DFT results

formula; case; theory; remark; segregation energy from its most stable site in bulk Mo (negative if bound) (most stable site) [eV]
bcc-Mo Σ19 (116)[11̄0] symmetric tilt grain boundary containing Cu; boundary loaded with 1.63 solute atoms per nm²; DFT (r2SCAN); this method missed its lab check; -1.39